Simulation summary

monoclinic BiAl(BO3)2 (111) [C2, monoclinic] by DFT-r2SCAN -> surface formation energy 0.86 J m-2
SbTe5 [P2/m] by r²SCAN+D4 -> exfoliation energy 17.3 meV Å⁻², E_exf (no vdW term) 5.59 meV Å⁻²
tetragonal Cd2SnSiP4 [I-4, tetragonal], Rh_{Si} by the study of a defect (r²SCAN, against HSE06's band edges) -> ΔHf of the defect at EF = E_VBM + Eg/2 in its most favorable growth limit 2.50 eV, defect formation energy at mid-gap on the lowest-energy site under the most favorable growth conditions 2.50 eV
Ag3AsSe4 [Pmn21] by DFT-r2SCAN -> theoretical energy band gap 0.32 eV